First-principles data

compound & symmetry & functional & remark & mixing enthalpy with respect to C2/m PdNi$_{2}$Sn$_{4}$ and C2/m PdCo$_{2}$Sn$_{4}$ [meV atom⁻¹] \\
\hline
PdCoNiSn$_{4}$ & P1 & N12 & doubtful: it includes the strain energy of another functional's geometry & -0.416 \\